DFT results

formula	symmetry	functional	remark	bulk-to-shear modulus ratio	speed of longitudinal sound waves [km s⁻¹]	vt [km s⁻¹]	average elastic wave velocity vm [km s⁻¹]	T_Debye [K]	theoretical minimum κL [W/m·K]
Sc6NbAl5	Immm, #71	r²SCAN	metallic, and in good metals electrons carry most of the heat	1.78	6.52	3.70	4.11	454	1.1